DFT results

Sc2O3 (P-3m1) by GGA-PBEsol => ΔHf -3.6 eV atom⁻¹ [experimental value: Sc2O3 (Mn2O3 type, Ia-3): formation enthalpy = -1908.6 kJ/mol, or -3.9563 eV/atom (298 K)]
Pb₂BiTaO₆ (P4/mmm) by MACE-MPA-0 (machine-learned potential) (remark: without LO-TO splitting) => highest Γ-point phonon frequency 759 cm-1
rhombohedral V₂O₃, uniaxial [0001] strain of +1.2% by GGA-PBEsol (remark: doubtful) => DOS within ~0.2 eV of EF 0.307 states/eV per atom, spin polarisation near the Fermi level 5.72 %
Mo2S2SeTe (P3m1), +3% biaxial strain in the (0001) plane, other dimensions held by PBE+D3(BJ) (remark: without LO-TO splitting) => highest Γ-point phonon frequency 413 cm-1
CsGeI2Br (Pmmm), +1.6% biaxial strain in the (001) plane by SevenNet-0 (machine-learned potential) => strain energy 2.160 meV atom⁻¹, mean in-plane stress σ∥ (positive = tensile) 0.520 GPa
Al₄As₃Sb (Amm2) by GGA-PBEsol (remark: without LO-TO splitting) => highest Γ-point phonon frequency 371 cm-1
BaAgFeAs₂ (F222) by RPBE (remark: doubtful: it includes the strain energy of another functional's geometry) => ΔHf -0.5 eV atom⁻¹
CoCu₂Ga (P4mm), at the lattice parameters of CoCu₂Al by WC => net spin moment 0.1 μB/atom
CoCu (P-6m2), uniaxial [11-20] strain of +1% by WC => DOS within ~0.2 eV of EF 1.031 states/eV per atom, average Fermi velocity 3.079 10⁵ m/s, spin polarisation near the Fermi level -65.41 %, largest on-site spin moment 1.574 μ_B
SnSiP₂ (R3m) by rev-vdW-DF2 => V/N 26 Å^3/atom
HfCrW (Imma) by SevenNet-0 (machine-learned potential) => bulk modulus B0 202 GPa
HfZrO₄ (P-4m2), under uniaxial strain of +3% in the [110] direction, other dimensions fixed by GGA-PBEsol => lowest optical phonon frequency at Γ (imaginary shown as negative) 27.85 cm-1, mean electronic dielectric constant ε∞ 5.377
PdPtI₄ (Pc) by GGA-PBEsol => unit-cell edge length a 6.770 Å, lattice constant b 8.410 Å, c 6.860 Å, density ρ 7.144 g/cc, avg. NN distance rNN 2.602 Å, ∠(a, c) of the conventional cell 105.6 deg
InS, sheet, -1% biaxial strain in its plane by r²SCAN => hole conductivity effective mass (directional harmonic mean) 0.575 m_e
ZrNbF6 (I4/mmm) by MACE-MPA-0 (machine-learned potential) => bulk modulus B0 77 GPa
Mo₂S₃Se (P3m1), under +2.4% shear between [11-20] and [0001] by PBE+D3(BJ) => hole conductivity effective mass (directional harmonic mean) 0.784 m_e, strain energy 0.686 meV atom⁻¹, shear component of the stress tensor 0.502 GPa